At the r²SCAN level, Zr₄NbC₅ (I4/m) shows a density of states within about 0.2 eV of the Fermi level of 0.196 states/eV per atom.
At the optPBE-vdW level, Sr4CaZn (P4/mmm) (-2.4% biaxial strain in the (001) plane) shows a density of states within about 0.2 eV of the Fermi level of 1.121 states/eV per atom, an energy relative to the unstrained cell of 4.252 meV/atom and a mean in-plane stress, positive in tension of -0.691 GPa.
According to TM, UFe2Si2 (I4/mmm) (+1.5% biaxial strain in the (001) plane) has a density of states within about 0.2 eV of the Fermi level of 0.758 states/eV per atom, a spin polarisation near the Fermi level of 35.15 % and a largest spin moment on one atom of 1.665 μB.
At the LDA level, Zr₂NiPt (Pmc2₁) shows a density of states within about 0.2 eV of the Fermi level of 0.824 states/eV per atom.
At the vdW-DF-C09 level, Mg3YLu2Ir2Au (Amm2) shows a density of states within about 0.2 eV of the Fermi level of 0.584 states/eV per atom.
At the GGA-PBEsol level, ScGa (Pnma) (keeping the ScSi lattice) shows a density of states within about 0.2 eV of the Fermi level of 0.770 states/eV per atom, a shear modulus (Hill average) of 51.60 GPa, a Young's modulus (Hill average) of 135.9 GPa, a Poisson's ratio (Hill average) of 0.317, a longitudinal speed of sound in a polycrystal of 5.968 km/s and a transverse speed of sound in a polycrystal of 3.089 km/s.
According to SCAN, Fe₇AlN₂ (P4/mmm) has a density of states within about 0.2 eV of the Fermi level of 0.491 states/eV per atom, a spin polarisation near the Fermi level of -62.96 % and a largest spin moment on one atom of 3.081 μB.
At the LDA level, Sc₂TiZnN (P4/mmm) shows a density of states within about 0.2 eV of the Fermi level of 0.503 states/eV per atom.
At the LDA level, Zr₂IrNiGe₄ (Pm) (uniaxially strained by +1.5% along [001]) shows a density of states within about 0.2 eV of the Fermi level of 0.362 states/eV per atom.
At the WC level, Ta₄FeIr₃ (I4/mmm) shows a density of states within about 0.2 eV of the Fermi level of 0.881 states/eV per atom.
According to rVV10, Hf5In3 (Cmmm) has a density of states within about 0.2 eV of the Fermi level of 0.704 states/eV per atom.
According to GGA-PBEsol, InAl₂Ga₂Sb₃As₂ (Cm) has a density of states within about 0.2 eV of the Fermi level of 0.012 states/eV per atom.
According to GGA-PBEsol, MgLa2Co2 (Cmmm) (+2.4% uniaxial strain along [001]) has a density of states within about 0.2 eV of the Fermi level of 1.130 states/eV per atom, a spin polarisation near the Fermi level of -28.13 %, a largest spin moment on one atom of 0.879 μB, an energy relative to the unstrained cell of 1.342 meV/atom and a uniaxial stress, positive in tension of 1.034 GPa.
According to MS-B86bl, Sc₂SbO₂ (I4/mmm) has a density of states within about 0.2 eV of the Fermi level of 0.118 states/eV per atom.
According to r²SCAN, SnW2Se4Te2 (P3m1) has a density of states within about 0.2 eV of the Fermi level of 0.190 states/eV per atom.
According to MS-B86bl, nickel monosilicide (Pmmn) has a density of states within about 0.2 eV of the Fermi level of 0.266 states/eV per atom and a mean Fermi velocity of 6.039 10⁵ m/s.
At the r²SCAN level, Nb3MoRu2 (P4/mmm) (-1% biaxial strain in the (001) plane) shows a density of states within about 0.2 eV of the Fermi level of 0.712 states/eV per atom, an energy relative to the unstrained cell of 4.475 meV/atom and a mean in-plane stress, positive in tension of -4.269 GPa.
At the r²SCAN level, ordered Hf₀.₂Zr₀.₈Zn (P4/mmm) (uniaxially strained by +1.6% along [100], zero transverse strain) shows a density of states within about 0.2 eV of the Fermi level of 0.261 states/eV per atom, an energy relative to the unstrained cell of 2.105 meV/atom and a uniaxial stress, positive in tension of 2.293 GPa.
According to LDA, CuSiS₂Se (C2/m) has a density of states within about 0.2 eV of the Fermi level of 0.583 states/eV per atom.
At the r²SCAN level, WTi₂SiC₄ (P3m1) shows a density of states within about 0.2 eV of the Fermi level of 0.302 states/eV per atom.
At the rVV10 level, SnVS₂Se₂ (P6̄m2) shows a density of states within about 0.2 eV of the Fermi level of 0.566 states/eV per atom, a spin polarisation near the Fermi level of 18.15 % and a largest spin moment on one atom of 1.237 μB.
At the r²SCAN level, WSiC₂ (R3m) shows a density of states within about 0.2 eV of the Fermi level of 0.391 states/eV per atom and a mean Fermi velocity of 3.486 10⁵ m/s.
At the MS-B86bl level, NbSnS₄ (P2/m) (keeping the NbPtS₄ lattice) shows a density of states within about 0.2 eV of the Fermi level of 0.441 states/eV per atom.
At the GGA-PBEsol level, Ta₂Ru (C2/m) (uniaxially strained by +1.2% along [100]) shows a density of states within about 0.2 eV of the Fermi level of 0.693 states/eV per atom, an energy relative to the unstrained cell of 1.306 meV/atom and a uniaxial stress, positive in tension of 2.188 GPa.
At the PBEsol+SOC level, Ti₂FeRuCo₂Al₂ (P4̄m2) shows a density of states within about 0.2 eV of the Fermi level of 0.130 states/eV per atom.
According to r²SCAN, PrIrSi (P4/nmm) has a density of states within about 0.2 eV of the Fermi level of 0.848 states/eV per atom, a spin polarisation near the Fermi level of 49.87 % and a largest spin moment on one atom of 2.079 μB.
At the HSE level, NiAgCu6 (P2/m) (at 5 GPa) shows a density of states within about 0.2 eV of the Fermi level of 0.233 states/eV per atom.
According to r²SCAN, Mo2IrO6 (P-3m1) (at 5 GPa) (remark: not the ground state) has a density of states within about 0.2 eV of the Fermi level of 0.163 states/eV per atom, a spin polarisation near the Fermi level of -12.68 % and a largest spin moment on one atom of 1.395 μB.
According to GGA-PBEsol, Pd2NiPtGe2 (P-4m2) (on the lattice of Pd2CoNiGe2) has a density of states within about 0.2 eV of the Fermi level of 0.173 states/eV per atom.
According to LDA, Hf₄Ni₃Zn (P4/mmm) has a density of states within about 0.2 eV of the Fermi level of 0.805 states/eV per atom.
At the GGA-PBEsol level, CaInF₆ (Fm3̄m) shows a density of states within about 0.2 eV of the Fermi level of 1.698 states/eV per atom, a shear modulus (Hill average) of 12.62 GPa, a Young's modulus (Hill average) of 35.05 GPa, an elastic constant C11 of 124.5 GPa, an elastic constant C12 of 16.39 GPa and an elastic constant C44 of 1.62 GPa.
According to GGA-PBEsol, InB₃P₂Sb₂ (Cmm2) has a density of states within about 0.2 eV of the Fermi level of 0.424 states/eV per atom.